Computed values

Task: estimate the DFT-PBEsol result for a (111) thin film of Ru (ruthenium) (about 11 Å thick, with Rh for the outermost Ru).
Answer: average nearest-neighbour interatomic distance 2.636 Å, thickness between the outermost atoms 8.589 Å and substituent–host NN distance in the slab 2.632 Å